First-principles data

| crystal | system | method | remark | lowest principal static dielectric constant | intermediate principal static dielectric constant | largest principal zero-frequency dielectric constant |
|---|---|---|---|---|---|---|
| perovskite SrTiO₃:Ba (4 Ba_Sr per 8 f.u.) | one quasi-random cell, (001) film at +2% biaxial strain, space group Ama2, pseudocubic axes a ≤ b, single domain at 0 K and fixed strain | LDA | the same calculation in r2SCAN+rVV10 missed its lab check; for one orientation of the dopants; the cell is polar, so this may be a frozen ferroelectric's response; omits the quantum motion that keeps real SrTiO3 non-polar | 37.0 | 69.5 | 95.2 |
| rutile TiO2 with 1 Sr for Ti and 2 F for O in 8 formula units | lowest arrangement found, stress-free, space group Imm2, the ideal rutile cell's axes a ≤ b, single domain at 0 K and fixed strain | LDA | the same calculation in r2SCAN+rVV10 missed its lab check; a very soft mode makes the permittivity uncertain along one axis; undoped rutile TiO2 comes out much too soft | 12.6 | 28.8 | 55.0 |
| perovskite SrTiO₃:Zn (1 Zn_Sr per 8 f.u.) | stress-free, space group Amm2, pseudocubic axes a ≤ b ≤ c, single domain at 0 K and fixed strain | LDA | the same calculation in r2SCAN+rVV10 missed its lab check; the cell is polar, so this may be a frozen ferroelectric's response; omits the quantum motion that keeps real SrTiO3 non-polar | 39.6 | 65.7 | 141 |
| TiO₂:Y,F (rutile, 2 Y_Ti + 2 F_O in 8 f.u.) | lowest-energy configuration found, relaxed to zero stress, space group P1, ideal rutile axes with a ≤ b, single domain at 0 K and constant strain | LDA | the same calculation in r2SCAN+rVV10 missed its lab check; the rutile cell is partly reconstructed; undoped rutile TiO2 comes out much too soft | 14.2 | 32.7 | 52.0 |
| rutile TiO2 | (111) film clamped to the lattice of RuO2, space group C2/m, the ideal rutile cell's axes a ≤ b, single domain at 0 K and fixed strain | r²SCAN+rVV10 with PBEsol's Born charges and ε∞ | this method missed its lab check; undoped rutile TiO2 comes out much too soft | 81.6 | 171 | 378 |
| TiO₂:Al (rutile, 2 Al_Ti + 1 V_O in 8 f.u.) | (110) film, biaxial strain η = -1%, minimum-energy configuration among those sampled, Cm space group, ideal rutile coordinates with a ≤ b, single domain, strain-clamped, at 0 K | r²SCAN+rVV10 with PBEsol's Born charges and ε∞ | this method missed its lab check; undoped rutile TiO2 comes out much too soft | 23.3 | 26.7 | 47.1 |
| 8-formula-unit anatase TiO₂ supercell with 1 Hf substituted for Ti | (001) film at +2% biaxial strain, space group P2, the ideal anatase cell's axes a ≤ b, single domain at 0 K and fixed strain | LDA | the same calculation in r2SCAN+rVV10 missed its lab check; the cell is polar, so this may be a frozen ferroelectric's response | 26.3 | 88.5 | 98.9 |
| a (110) superlattice of rutile TiO2 and HfO2 | 2 and 1 cation planes in turn, stress-free, space group P-1, the ideal rutile cell's axes a ≤ b, single domain at 0 K and fixed strain | r²SCAN+rVV10 with PBEsol's Born charges and ε∞ | this method missed its lab check; the rutile cell can't hold a distortion that may lower it; undoped rutile TiO2 comes out much too soft | 25.4 | 59.7 | 143 |
| TiO₂:Ba,Ta (rutile, 1 Ba_Ti + 2 Ta_Ti in 16 f.u.) | lowest-energy configuration found, relaxed to zero stress, space group P1, ideal rutile axes with a ≤ b, single domain at 0 K and constant strain | LDA | the same calculation in r2SCAN+rVV10 missed its lab check; the rutile cell is partly reconstructed; the rutile cell can't hold a distortion that may lower it; the cell is polar, so this may be a frozen ferroelectric's response; undoped rutile TiO2 comes out much too soft | 65.0 | 138 | 229 |
| rutile-phase TiO₂ with 1 substitutional Sn on the Ti sublattice per 8-formula-unit supercell | film with 0% biaxial strain in the (001) plane, C2/m symmetry, ideal rutile frame with a ≤ b, single-domain state at constant strain and 0 K | PBEsol | the same calculation in r2SCAN+rVV10 missed its lab check; undoped rutile TiO2 comes out much too soft | 172 | 267 | 406 |
| superlattice of alternating rutile TiO₂ and SiO₂ layers in the (001) orientation | layers alternately 5 and 1 cation planes thick, stress-free, space group C2/m, a ≤ b in the ideal rutile setting, mechanically clamped single-domain response at 0 K | r²SCAN+rVV10 with PBEsol's Born charges and ε∞ | this method missed its lab check; undoped rutile TiO2 comes out much too soft | 77.6 | 78.9 | 121 |
| superlattice of alternating rutile TiO₂ and SnO₂ layers in the (001) orientation | 1 and 1 cation planes in turn, stress-free, space group Cmm2, the ideal rutile cell's axes a ≤ b, single domain at 0 K and fixed strain | r²SCAN+rVV10 with PBEsol's Born charges and ε∞ | this method missed its lab check; the cell is polar, so this may be a frozen ferroelectric's response; undoped rutile TiO2 comes out much too soft | 18.1 | 25.0 | 61.5 |
| TiO₂:Al (rutile, 2 Al_Ti + 1 V_O in 8 f.u.) | lowest-energy configuration found, (110) film epitaxially strained to SnO₂, space group P1, ideal rutile axes with a ≤ b, single domain at 0 K and constant strain | PBEsol | the same calculation in r2SCAN+rVV10 missed its lab check; the cell is polar, so this may be a frozen ferroelectric's response; undoped rutile TiO2 comes out much too soft | 31.8 | 45.9 | 58.5 |
| TiO₂/HfO₂ superlattice (anatase structure, (001) orientation) | 1 and 1 cation planes in turn, stress-free, space group C2, the ideal anatase cell's axes a ≤ b, single domain at 0 K and fixed strain | LDA | the same calculation in r2SCAN+rVV10 missed its lab check; the cell is polar, so this may be a frozen ferroelectric's response | 14.2 | 34.8 | 96.4 |
| 8-formula-unit anatase TiO₂ cell containing 4 Ga_Ti and 2 oxygen vacancies (V_O) | lowest-energy arrangement identified, zero stress, space group P1, ideal anatase setting with a ≤ b, monodomain, clamped (constant-strain) response at 0 K | LDA | the same calculation in r2SCAN+rVV10 missed its lab check; the anatase cell is probably only metastable; the anatase cell is partly reconstructed | 13.0 | 18.5 | 22.2 |
| TiO₂:Al (rutile, 2 Al_Ti + 1 V_O in 16 f.u.) | lowest arrangement found, (101) film strained 50% of the way to the lattice of MoO2, space group P1, the ideal rutile cell's axes, single domain at 0 K and fixed strain | LDA | the same calculation in r2SCAN+rVV10 missed its lab check; the rutile cell can't hold a distortion that may lower it; for one orientation of the dopants; the cell is polar, so this may be a frozen ferroelectric's response; undoped rutile TiO2 comes out much too soft | 74.0 | 114 | 221 |